First-principles data

Calculations on a Ga_Zn center (8-fold site) in Zn₄NiY (P6̄m2) (Ga doping level: 8.33%) with r2SCAN+rVV10 yield a mean density of states in a window of roughly ±0.4 eV centred on EF of 0.467 states/eV per atom.
With CAM-B3LYP, we obtain for cubic perovskite strontium metasilicate a calculated largest Eg near the Fermi energy of 8.105 eV and a calculated ε(lowest unoccupied) − ε(highest occupied) of 8.105 eV.
Calculations on an As_Te center in HgRbCsTe (F4̄3m) (1-in-8 replacement) with LDA (remark: doubtful: it includes the strain energy of another functional's geometry) yield a substitution energy E_sub of 2.69 eV.
Calculations on LaIrAl3 (I4mm) with PBEsol yield a B0 of 99 GPa.
With r2SCAN+D3(BJ)-ATM, we obtain for a Ta_Ba center in K2NiF4-type ZrBa₂O₄ (1-in-10 replacement) a cell spin magnetic moment of 3 μB and a highest spin magnetic moment among all atomic sites of 0.101 μB.
Calculations on the (110) surface of CrScO₄ (I4₁/amd) (4.8 Å slab) with PBEsol yield an electron work function of 5.32 eV.
Calculations on a neutral Y_In center in Sn₂InY₂ (P4/mbm) (30 atoms per supercell) with PBEsol yield a mean density of states in a window of roughly ±0.4 eV centred on EF of 0.588 states/eV per atom.
With HSE06, we obtain for AlB₂AsPSb (Cm) a cell volume per atom of 17.4 Å³/atom.
Calculations on the (112̄0) surface of MoTiC (R3m) (9.1 Å slab) with LDA (remark: doubtful: the cells may differ in a second way, such as a distortion that only some of them made, so their differences needn't come from the stated change) yield a mean density of states in a window of roughly ±0.2 eV centred on EF of 0.816 states/eV per atom.
With PBEsol, we obtain for an Ag_Pd center in PdCoV₂ (P4/mmm) (1-in-8 replacement) a mean density of states in a window of roughly ±0.4 eV centred on EF of 1.070 states/eV per atom.
With rev-vdW-DF2, we obtain for the (110) surface of Pt₂TaMg (P4/mmm) (6.1 Å slab) (remark: doubtful) a mean density of states in a window of roughly ±0.2 eV centred on EF of 0.586 states/eV per atom.
Calculations on a neutral V_F center in GaHgRbF₆ (P312) (27 atoms per supercell) with PBEsol yield a cell spin magnetic moment of 1 μB and a highest spin magnetic moment among all atomic sites of 0.279 μB.
Calculations on Ti substituting for Ru in FeSi-type RuSi (P213) (1 in 16) with HSE06 yield a calculated ε(lowest unoccupied) − ε(highest occupied) of 0.000 eV.
Calculations on a neutral V_Ge center (site 2 of 4) in Ge₂Si (C2) (Si-rich limit, 24-atom supercell) with rSCAN (remark: doubtful: it includes the strain energy of another functional's geometry) yield an E_f of 2.76 eV.
With MN15, we obtain for a W_Ti center in baddeleyite-type titanium(IV) oxide (P2₁/c) (1-in-8 replacement) a calculated largest Eg near the Fermi energy of 2.534 eV, a cell spin magnetic moment of 2 μB and a highest spin magnetic moment among all atomic sites of 1.381 μB. When undoped TiO2 (anatase, I41/amd) is measured, the band gap is 3.2 eV (bulk value).
With HSE06, we obtain for a Cu_Pd center (site 3 of 4) in keithconnite (Pd₂₀Te₇) (1-in-20 replacement) a mean density of states in a window of roughly ±0.4 eV centred on EF of 0.326 states/eV per atom.
Calculations on the (100) surface of AuY (Cmcm) (7.4 Å slab) with PBEsol yield a calculated energy band gap of 0.00 eV.
With LDA, we obtain for a Sb_Hg center (site 2 of 2) in ZnHgMgS₃ (P3m1) (1-in-6 replacement) (remark: doubtful: the moment doesn't fit the electron count, so bands are partly filled on this k-mesh) a cell spin magnetic moment of 0.569 μB and a highest spin magnetic moment among all atomic sites of 0.062 μB.
With MACE-MPA-0+D3(BJ) (machine-learned potential), we obtain for Ga₆Te₄SeS (Cm) a cell volume per atom of 27.3 Å³/atom.
Calculations on a Re_In center in orthorhombic perovskite lanthanum indium oxide (Re doping level: 25%) with GAM yield a cell spin magnetic moment of 2.001 μB and a highest spin magnetic moment among all atomic sites of 1.654 μB.
Calculations on plutonium telluride (PuTe) (Fm3̄m) with r²SCAN yield a net magnetic moment μ of 2.94 μB/atom.
Calculations on the (110) surface of YAg2Al (Fm-3m) (4.8 Å film) with SevenNet-l3i5 (machine-learned potential) yield a surface energy σ of 0.93 J m-2.
With HSE06+D3(BJ), we obtain for Ga substituting for Pt (next to 6 S) in Sn2Pt2S5Se3 (P3m1) (1 in 6) a calculated largest Eg near the Fermi energy of 0.580 eV and a calculated ε(lowest unoccupied) − ε(highest occupied) of 0.000 eV.
Calculations on the (010) surface of Sn₃InIr₂Ca₂ (Cm) (10.8 Å slab) with HSE12s yield an electron work function of 4.07 eV.